DFT results

* tetragonal IrCoAl₂ (P4/mmm, #123), [110] axis strained uniaxially by +1%: DFT-PBEsol a-axis lattice constant 2.934 Å, c lattice constant 5.775 Å, ρ_calc 10.19 g/cm³, avg. NN distance rNN 2.494 Å, min. Co–1NN distance 2.469 Å, longest Co bond length in the first coordination shell 2.489 Å